First-principles data

| Formula | System | Theory | Remark | Change in electron Schottky barrier height on polarization reversal (P away from minus toward the electrode) [eV] |
|---|---|---|---|---|
| short-circuited VN(001)/wurtzite Al0.67Sc0.33N(0001)/VN(001) capacitor | monodomain ordered-alloy ferroelectric (zigzag minority-cation chains) 8 cation layers thick, B1 VN constrained to its in-plane lattice, abrupt interfaces | RPBE on r²SCAN+rVV10 geometries | the same calculation in r2SCAN+rVV10 missed its lab check; sensitive to spin; includes any change in the interface's bonding | 0.71 |